{"compound": "Mg3HgSe4", "space_group": "P-43m", "system": "(111) plane strained biaxially by +2.4%", "method": "PBEsol", "lowest zone-center optical phonon frequency (negative if imaginary) [1/cm]": 40.98, "average κL at 300 K [W/(m K)]": 3.269, "300 K lattice thermal conductivity (LTC) transverse to the c axis [W/(m K)]": 3.295, "lattice thermal conductivity κL along c at 300 K [W/(m K)]": 3.219, "directionally averaged lattice thermal conductivity at 300 K without isotope scattering [W/(m K)]": 3.350}
{"compound": "K4H2ClBr", "space_group": "P2/m", "system": "(001) plane strained biaxially by -1.5%", "method": "HSE06", "lattice parameter a [Å]": 7.396, "b-axis lattice constant [Å]": 4.267, "lattice parameter c [Å]": 7.618, "density ρ [g/cm^3]": 1.998, "average nearest-neighbour interatomic distance [Å]": 2.983, "distance from potassium to the closest atom in its first coordination shell [Å]": 2.910}
{"compound": "H4SnNI3", "space_group": "R3", "method": "r2SCAN+rVV10", "CBM effective mass [m_e]": 0.39}
{"compound": "TiNb2Ta2N5", "space_group": "P3m1", "method": "HSE06", "DOS within ~0.2 eV of EF [states/eV per atom]": 0.192}
{"compound": "Y2Mn2CoRuGe4", "space_group": "C222", "method": "PBEsol", "remark": "without LO-TO splitting", "highest optical phonon frequency at Γ [1/cm]": 307}
{"compound": "Ga3AlP2Sb2", "space_group": "P3m1", "method": "HSE06", "θD from elastic constants [K]": 338.3}
{"compound": "Ti3N2", "space_group": "R3m", "system": "using the Hf3N2 cell parameters", "method": "PBEsol", "remark": "doubtful: two programs disagree under PBEsol", "ħω_p,ab [eV]": 2.334, "Drude plasma energy ħω_p along the c axis [eV]": 2.216, "in-plane ρ0 × λ (⊥ c) [10⁻¹⁶ Ω m²]": 19.97, "bulk resistivity × MFP, c direction [10⁻¹⁶ Ω m²]": 20.24}
{"compound": "RbLi2YCl6", "space_group": "R-3", "method": "r2SCAN", "theoretical minimum direct band gap [eV]": 5.932}